Computed values

Calculations on Zn incorporated on the Ge sublattice in argutite (germanium dioxide) (charge -1, spin 1/2, about D2h symmetry, nucleus: Ge with 6 O at 1.87 to 1.92 Å, 3.42 Å from the atom with the most spin, mean of 4 alike) with HSE06 hybrid DFT yield a nuclear quadrupole coupling constant CQ of ⁷³Ge of 13.5 MHz, a quadrupolar asymmetry parameter ηQ of 0.02, a spin-up minus spin-down electron count in the atom's Voronoi cell of -0.001 electrons, a s-projected spin magnetization within the atom's PAW sphere of -0.001 electrons, a p-orbital spin population in the atom's PAW sphere of -0.001 electrons and a d-orbital spin population in the atom's PAW sphere of 0.001 electrons.